TiN(111), with a full layer of O in the places of the next N, and H on one O in three, carrying the product of O-H* + Ru(tmm)(CO)3 → O-Ru(CO)3(tmm·H)*, reaction Ru(CO)3(tmm·H)* + H2 → RuH(CO)3(tmm·H)* + H* (with that H on an atom that held the fragment), 0.93 nm² surface unit cell, gas-phase pressure of 10 Pa by transition-state theory on optB88-vdW//r²SCAN+rVV10 (remark: not checked against measurements; a by-product's leaving isn't counted; a product has no bond to the surface, and might desorb; from a constrained structure, not a true saddle; other bonds change too; the precursor's own reaction is doubtful; the product can fall back, so it assumes a further step that takes 1 s; the reference surface relaxed to a lower form; with estimated vibrations) -> lg(r<sub>net</sub> / s⁻¹) per site, competing pathways excluded, T = 150 °C -8.4, lg(r<sub>net</sub> / s⁻¹) per site, competing pathways excluded, T = 250 °C -8.8, lg(r<sub>net</sub> / s⁻¹) per site, competing pathways excluded, T = 350 °C -9.0, lg(r<sub>net</sub> / s⁻¹) per site, competing pathways excluded, T = 450 °C -9.2
W (110), bare, reaction C5H7N2* + H2O → IMe + OH* at a full inhibitor layer of 1,3-dimethylimidazol-2-ylidene (bound by IMe → C5H7N2* + ½ H2; 3.4 per nm²), 1.48 nm² surface unit cell, gas-phase pressure of 10 Pa by transition-state theory on rev-vdW-DF2//r²SCAN+rVV10 (remark: r2SCAN+rVV10 missed its lab check on layers' densities and losses; other bonds change too) -> Arrhenius activation energy of the reaction from the adsorbed state at 250 °C 0.43 eV, log10 of the rate constant from the adsorbed state in s⁻¹ at 250 °C 7.0, log10 of the rate constant of the reverse reaction in s⁻¹ at 250 °C 6.0, E<sub>a</sub>,des of the gaseous product at 250 °C (Arrhenius) 1.43 eV, base-10 logarithm of the product desorption rate constant in s⁻¹ at 250 °C 5.8, lg of the reactive collision probability at the surface at 250 °C -6.3
clean a-HfO<sub>2</sub> surface, reaction [C6H6N]* + Ru(tmm)(CO)3 → [C6H6N]Ru(tmm)(CO)2* + CO (Ru(tmm)(CO)3 = tricarbonyl(trimethylenemethane)ruthenium) at a full inhibitor layer of aniline (bound by aniline → C6H6N* + H*; 1.7 per nm²), less one molecule per cell,, lateral cell area: 1.19 nm² by optB88-vdW//r²SCAN+rVV10 (remark: not checked against measurements; an unconfirmed saddle; one patch of a glass that a learned potential made; the reference layer relaxed to a lower form) -> apparent barrier (transition state vs. separated reactants) 0.45 eV, activation barrier relative to the adsorbed state 1.56 eV
Cu (100), bare, reaction [C6H6N]* + Ru(EtCp)2 → EtCp* + [C6H6N]Ru(EtCp) (Ru(EtCp)2 = bis(ethylcyclopentadienyl)ruthenium) at a full inhibitor layer of aniline (bound by aniline → C6H6N* + ½ H2; 3.9 per nm²), 1.01 nm² surface unit cell, gas-phase pressure of 10 Pa by transition-state theory on rev-vdW-DF2//r²SCAN+rVV10 (remark: not checked against measurements; a higher saddle may lie on the way; a surface atom is drawn up, over an unknown barrier; an inhibitor lifts off the surface, over an unknown barrier; crowded by its periodic images; from a constrained structure, not a true saddle; the true top may be higher; with estimated vibrations) -> log10 of the rate constant from the adsorbed state in s⁻¹ at 250 °C -25.2
amorphous SiO2 with 4.1 OH per nm², bis(1-dimethylamino-2-propoxo)copper adsorbed, 1.45 nm² cell, gas at 10 Pa by transition-state theory on r²SCAN+rVV10 (remark: not checked against measurements; one patch of a glass that a learned potential made; the slab has a lower form) -> log10(θ) at adsorption-desorption equilibrium for the intact molecule, 250 °C, reactions ignored 0.0
Ru (0001), bare, reaction MoO2(acac)2 → MoO2(acac)* + acac* (MoO2(acac)2 = bis(acetylacetonato)dioxomolybdenum), lateral cell area: 1.57 nm² by optB88-vdW//r²SCAN+rVV10 (remark: not checked against measurements) -> final-state energy with products adsorbed, relative to reactants at infinite separation -3.41 eV